1. K2Si2O5 (potassium disilicate) (space group I41/a), under biaxial strain of +2% in the (110) plane, other dimensions fixed: DFT-PBEsol mean nearest-neighbour distance 1.838 Å, minimum distance from K to its nearest neighbors 2.604 Å, longest K–neighbour distance in the first coordination sphere 2.661 Å